formula & space group & case & method & result \\
\hline
rocksalt GaTe & Fm-3m & - & r²SCAN & density of states within about 0.4 eV of the Fermi energy 0.371 states/eV per atom \\
CuRh2O4 & I41/amd & Cl substituting for O, 1 in 16 & LDA & density of states within about 0.4 eV of the Fermi energy 0.812 states/eV per atom; net spin magnetisation per cell 0.001 μB; maximum atom-resolved spin moment 0.001 μB \\
cubic Cr₅V₃ & Im-3m & - & PBEsol & density of states within about 0.4 eV of the Fermi energy 0.757 states/eV per atom \\
monoclinic Sn₂GeSi & Cm & neutral vacant Ge site (next to 4 Sn), 24-atom supercell & optB88-vdW & density of states within about 0.4 eV of the Fermi energy 0.212 states/eV per atom \\
Ta5Ti2C7 & R-3m & Si substituting for C (site 1 of 4), 4.76% Si & r²SCAN & density of states within about 0.4 eV of the Fermi energy 0.291 states/eV per atom \\
tetragonal In₂Mg₆Sr & P4/mmm & - & WC & density of states within about 0.4 eV of the Fermi energy 0.417 states/eV per atom \\
1T-ZrTe2 & P-3m1 & Ba substituting for Zr, 1 in 9 & r2SCAN+SOC & density of states within about 0.4 eV of the Fermi energy 0.300 states/eV per atom \\
B2 RuTi & Pm-3m & Zn replacing Ru, 1 in every 16 substituted & LDA & density of states within about 0.4 eV of the Fermi energy 0.383 states/eV per atom \\